DFT results

compound, space group, case, functional, result
CdLi2SiS4, I-4, -3% uniaxial strain parallel to [001], r2SCAN meta-GGA, ΔE vs. the undeformed cell 1.563 meV/atom; stress along the uniaxial loading direction (positive for tension) -0.739 GPa
w-BN, P6_3mc, -2.25% biaxial strain parallel to (0001), PW91, ΔE vs. the undeformed cell 21.18 meV/atom; average in-plane stress (σ_xx + σ_yy)/2 (tensile > 0) -26.39 GPa
InCo6ScN2, P4/mmm, -3% biaxial strain parallel to (001), PET-OMat-S (machine-learned potential), ΔE vs. the undeformed cell 21.65 meV/atom; average in-plane stress (σ_xx + σ_yy)/2 (tensile > 0) -10.80 GPa
HfSiO4, P-6m2, -2% biaxial strain parallel to (10-10), r2SCAN meta-GGA, ΔE vs. the undeformed cell 6.495 meV/atom; average in-plane stress (σ_xx + σ_yy)/2 (tensile > 0) -2.231 GPa